{"compound": "orthorhombic TaSrNO2", "space_group": "No. 26", "method": "TASK", "calculated minimum direct band gap [eV]": 2.091, "experiment": "TaSrNO2 (I4/mcm): band gap 2.1 eV"}
{"compound": "In2TeS", "space_group": "Ima2", "system": "+1.2% biaxial strain in the (001) plane", "method": "DFT-r2SCAN", "calculated minimum direct band gap [eV]": 0.267}
{"compound": "tetragonal Pt2Y2O5", "space_group": "No. 84", "method": "DFT-HSE06", "calculated minimum direct band gap [eV]": 3.501}
{"compound": "monoclinic CrW3O12", "space_group": "No. 8", "method": "DFT-HSE06", "remark": "doubtful: the cell's symmetry or starting geometry may have kept it from a lower structure", "calculated minimum direct band gap [eV]": 2.458}
{"compound": "triclinic C17H15NS4", "space_group": "No. 1", "method": "TASK", "calculated minimum direct band gap [eV]": 1.193}
{"compound": "trigonal Hg5CdS5Se", "space_group": "No. 156", "method": "DFT-HSE06", "calculated minimum direct band gap [eV]": 0.384, "mh* (harmonic average over directions) [m0]": 0.185}
{"compound": "monoclinic Sb2STe2", "space_group": "No. 10", "system": "-2% uniaxial strain along [010]", "method": "HSE06+D3", "calculated minimum direct band gap [eV]": 0.680, "median of the optical transition energies [eV]": 2.315, "strain-induced change in total energy [meV per atom]": 2.606, "uniaxial stress σ (positive in tension) [GPa]": -1.399}
{"compound": "monoclinic SnMg3Si2O8", "space_group": "No. 12", "system": "-2% biaxial strain in the (100) plane", "method": "GW (G0W0 from HSE06)", "calculated minimum direct band gap [eV]": 4.460}
{"compound": "tetragonal ZnCd4Se5", "space_group": "No. 82", "system": "-2.4% biaxial strain in the (001) plane", "method": "DFT-HSE06", "calculated minimum direct band gap [eV]": 1.590, "mh* (harmonic average over directions) [m0]": 0.268, "strain-induced change in total energy [meV per atom]": 5.812, "mean biaxial stress (tension positive) [GPa]": -1.320}
{"compound": "orthorhombic Be2PN3", "space_group": "No. 36", "method": "DFT-HSE06", "calculated minimum direct band gap [eV]": 6.542}
{"compound": "rhombohedral ZnCd3S2Te2", "space_group": "No. 160", "system": "-0.5% biaxial strain in the (0001) plane", "method": "DFT-HSE06", "calculated minimum direct band gap [eV]": 0.933, "strain-induced change in total energy [meV per atom]": 0.410, "mean biaxial stress (tension positive) [GPa]": -0.462}
{"compound": "monoclinic Cd2K2STeSe", "space_group": "No. 8", "system": "-0.75% biaxial strain in the (001) plane", "method": "PBE0", "calculated minimum direct band gap [eV]": 2.831}